First-principles data

Within LAK on r2SCAN geometries, the 24 Zn atoms in low-density a-InGaZnO4 (ρ = 5.24 g/cm³) (defect-free, quenched sample 5) (remark: such values missed their lab check; a learned potential made the glass) is found to have a site-averaged absolute value of C_Q for ⁶⁷Zn (all Zn sites) of 23.3 MHz, a mean absolute ⁶⁷Zn quadrupolar coupling constant C_Q over the 18 sites coordinated by 4 O atoms of 21.2 MHz and a mean absolute ⁶⁷Zn quadrupolar coupling constant C_Q over the 4 sites coordinated by 5 O atoms of 17.3 MHz. The 14 Zn atoms in a-In–Ga–Zn–O with cation ratio In:Ga:Zn = 2:2:1 (defect-free, quenched sample 5) was studied in LAK on r2SCAN geometries (remark: such values missed their lab check; a learned potential made the glass), where its site-averaged absolute value of C_Q for ⁶⁷Zn (all Zn sites) equals 17.3 MHz and its mean absolute ⁶⁷Zn quadrupolar coupling constant C_Q over the 12 sites coordinated by 4 O atoms equals 18.1 MHz. The 18 Zn atoms in a-In–Ga–Zn–O with cation ratio In:Ga:Zn = 2:1:1 (defect-free, quenched sample 1) was studied in LAK on r2SCAN geometries (remark: such values missed their lab check; a learned potential made the glass), where its site-averaged absolute value of C_Q for ⁶⁷Zn (all Zn sites) equals 21.0 MHz, its mean absolute ⁶⁷Zn quadrupolar coupling constant C_Q over the 13 sites coordinated by 4 O atoms equals 20.7 MHz and its mean absolute ⁶⁷Zn quadrupolar coupling constant C_Q over the 4 sites coordinated by 5 O atoms equals 12.7 MHz. The 24 Zn atoms in a-In–Ga–Zn–O with cation ratio In:Ga:Zn = 1:3:2 (defect-free, quenched sample 1) was studied in HSE06 on r2SCAN geometries (remark: such values missed their lab check; a learned potential made the glass), where its site-averaged absolute value of C_Q for ⁶⁷Zn (all Zn sites) equals 21.9 MHz, its mean absolute ⁶⁷Zn quadrupolar coupling constant C_Q over the 19 sites coordinated by 4 O atoms equals 22.7 MHz and its mean absolute ⁶⁷Zn quadrupolar coupling constant C_Q over the 5 sites coordinated by 5 O atoms equals 19.0 MHz. Within HSE06 on r2SCAN geometries, the 6 Zn atoms in amorphous In-Ga-Zn oxide (In:Ga:Zn = 10:1:1) (defect-free, quenched sample 1) (remark: such values missed their lab check; a learned potential made the glass) is found to have a site-averaged absolute value of C_Q for ⁶⁷Zn (all Zn sites) of 26.6 MHz and a mean absolute ⁶⁷Zn quadrupolar coupling constant C_Q over the 4 sites coordinated by 4 O atoms of 29.8 MHz. Within r2SCAN, amorphous In-Zn oxide (In:Zn = 1:1) (defect-free) (remark: such values missed their lab check; a learned potential made the glass) is found to have a mean size of the quadrupole coupling C_Q of ⁶⁷Zn (highest of 4 quenched samples) of 22.6 MHz and a scatter (1σ) of the mean size of the quadrupole coupling C_Q of ⁶⁷Zn (over 4 quenched samples) of 1.6 MHz. a-In–Ga–Zn–O with cation ratio In:Ga:Zn = 4:1:1 (defect-free) was studied in r2SCAN with semicore states (remark: such values missed their lab check; a learned potential made the glass), where its mean size of the quadrupole coupling C_Q of ⁶⁷Zn (highest of 4 quenched samples) equals 31.6 MHz, its scatter (1σ) of the mean size of the quadrupole coupling C_Q of ⁶⁷Zn (over 4 quenched samples) equals 4.4 MHz, its mean size of the quadrupole coupling C_Q of ⁷¹Ga (mean over 4 quenched samples) equals 17.1 MHz, its mean size of the quadrupole coupling C_Q of ⁷¹Ga (lowest of 4 quenched samples) equals 14.9 MHz, its mean size of the quadrupole coupling C_Q of ⁷¹Ga (highest of 4 quenched samples) equals 19.1 MHz and its scatter (1σ) of the mean size of the quadrupole coupling C_Q of ⁷¹Ga (over 4 quenched samples) equals 1.7 MHz. a-In–Ga–Zn–O with cation ratio In:Ga:Zn = 1:1:2 (defect-free) was studied in r2SCAN (remark: such values missed their lab check; a learned potential made the glass), where its mean size of the quadrupole coupling C_Q of ⁶⁷Zn (highest of 6 quenched samples) equals 23.6 MHz, its scatter (1σ) of the mean size of the quadrupole coupling C_Q of ⁶⁷Zn (over 6 quenched samples) equals 1.2 MHz, its mean size of the quadrupole coupling C_Q of ⁷¹Ga (mean over 6 quenched samples) equals 15.6 MHz, its mean size of the quadrupole coupling C_Q of ⁷¹Ga (lowest of 6 quenched samples) equals 13.4 MHz, its mean size of the quadrupole coupling C_Q of ⁷¹Ga (highest of 6 quenched samples) equals 16.9 MHz and its scatter (1σ) of the mean size of the quadrupole coupling C_Q of ⁷¹Ga (over 6 quenched samples) equals 1.3 MHz. amorphous In-Ga-Zn oxide (In:Ga:Zn = 3:1:1) (defect-free) was studied in r2SCAN with semicore states (remark: such values missed their lab check; a learned potential made the glass), where its mean size of the quadrupole coupling C_Q of ⁶⁷Zn (highest of 4 quenched samples) equals 26.1 MHz, its scatter (1σ) of the mean size of the quadrupole coupling C_Q of ⁶⁷Zn (over 4 quenched samples) equals 2.7 MHz, its mean size of the quadrupole coupling C_Q of ⁷¹Ga (mean over 4 quenched samples) equals 18.9 MHz, its mean size of the quadrupole coupling C_Q of ⁷¹Ga (lowest of 4 quenched samples) equals 17.2 MHz, its mean size of the quadrupole coupling C_Q of ⁷¹Ga (highest of 4 quenched samples) equals 21.7 MHz and its scatter (1σ) of the mean size of the quadrupole coupling C_Q of ⁷¹Ga (over 4 quenched samples) equals 2.0 MHz. The 42 Zn atoms in amorphous In-Ga-Zn oxide (In:Ga:Zn = 1:3:6) (defect-free, quenched sample 4) was studied in r2SCAN with semicore states (remark: such values missed their lab check; a learned potential made the glass), where its site-averaged absolute value of C_Q for ⁶⁷Zn (all Zn sites) equals 23.5 MHz, its mean absolute ⁶⁷Zn quadrupolar coupling constant C_Q over the 33 sites coordinated by 4 O atoms equals 23.5 MHz and its mean absolute ⁶⁷Zn quadrupolar coupling constant C_Q over the 7 sites coordinated by 5 O atoms equals 19.3 MHz. Within r2SCAN with semicore states, the 36 Zn atoms in a-In–Ga–Zn–O with cation ratio In:Ga:Zn = 5:1:6 (defect-free, quenched sample 2) (remark: such values missed their lab check; a learned potential made the glass) is found to have a site-averaged absolute value of C_Q for ⁶⁷Zn (all Zn sites) of 21.5 MHz, a mean absolute ⁶⁷Zn quadrupolar coupling constant C_Q over the 29 sites coordinated by 4 O atoms of 22.3 MHz and a mean absolute ⁶⁷Zn quadrupolar coupling constant C_Q over the 7 sites coordinated by 5 O atoms of 18.0 MHz. The 28 Zn atoms in amorphous In-Ga-Zn oxide (In:Ga:Zn = 2:1:2) (defect-free, quenched sample 4) was studied in LAK on r2SCAN geometries (remark: such values missed their lab check; a learned potential made the glass), where its site-averaged absolute value of C_Q for ⁶⁷Zn (all Zn sites) equals 21.7 MHz, its mean absolute ⁶⁷Zn quadrupolar coupling constant C_Q over the 22 sites coordinated by 4 O atoms equals 21.9 MHz and its mean absolute ⁶⁷Zn quadrupolar coupling constant C_Q over the 5 sites coordinated by 5 O atoms equals 19.3 MHz. a-In–Ga–Zn–O with cation ratio In:Ga:Zn = 3:1:2 (defect-free) was studied in r2SCAN (remark: such values missed their lab check; a learned potential made the glass), where its mean size of the quadrupole coupling C_Q of ⁶⁷Zn (highest of 7 quenched samples) equals 23.9 MHz, its scatter (1σ) of the mean size of the quadrupole coupling C_Q of ⁶⁷Zn (over 7 quenched samples) equals 1.9 MHz, its mean size of the quadrupole coupling C_Q of ⁷¹Ga (mean over 7 quenched samples) equals 15.4 MHz, its mean size of the quadrupole coupling C_Q of ⁷¹Ga (lowest of 7 quenched samples) equals 12.5 MHz, its mean size of the quadrupole coupling C_Q of ⁷¹Ga (highest of 7 quenched samples) equals 17.8 MHz and its scatter (1σ) of the mean size of the quadrupole coupling C_Q of ⁷¹Ga (over 7 quenched samples) equals 1.9 MHz. Within LAK on r2SCAN geometries, the 18 Zn atoms in a-In–Ga–Zn–O with cation ratio In:Ga:Zn = 1:2:1 (defect-free, quenched sample 4) (remark: such values missed their lab check; a learned potential made the glass) is found to have a site-averaged absolute value of C_Q for ⁶⁷Zn (all Zn sites) of 24.6 MHz and a mean absolute ⁶⁷Zn quadrupolar coupling constant C_Q over the 17 sites coordinated by 4 O atoms of 24.7 MHz. Within LAK on r2SCAN geometries, the 48 Zn atoms in a-In–Ga–Zn–O with cation ratio In:Ga:Zn = 1:1:4 (defect-free, quenched sample 4) (remark: such values missed their lab check; a learned potential made the glass) is found to have a site-averaged absolute value of C_Q for ⁶⁷Zn (all Zn sites) of 21.8 MHz, a mean absolute ⁶⁷Zn quadrupolar coupling constant C_Q over the 42 sites coordinated by 4 O atoms of 21.6 MHz and a mean absolute ⁶⁷Zn quadrupolar coupling constant C_Q over the 6 sites coordinated by 5 O atoms of 23.1 MHz. The 54 Zn atoms in a-In-Zn-O (cation ratio In:Zn = 1:3) (defect-free, quenched sample 3) was studied in r2SCAN (remark: such values missed their lab check; a learned potential made the glass), where its site-averaged absolute value of C_Q for ⁶⁷Zn (all Zn sites) equals 21.1 MHz, its mean absolute ⁶⁷Zn quadrupolar coupling constant C_Q over the 41 sites coordinated by 4 O atoms equals 21.3 MHz and its mean absolute ⁶⁷Zn quadrupolar coupling constant C_Q over the 11 sites coordinated by 5 O atoms equals 15.5 MHz.